Computed values

BiF5OTl2 in I4mm, tetragonal
functional: TASK
remark: doubtful
electron band mass: 5.75 m₀

CuGaNb4 in I422, tetragonal
functional: DFT (r2SCAN)
unit-cell parameter a: 6.239 Å
cell parameter along the c axis: 5.101 Å
density: 8.446 g cm⁻³
mean distance to the closest neighbouring atom: 2.640 Å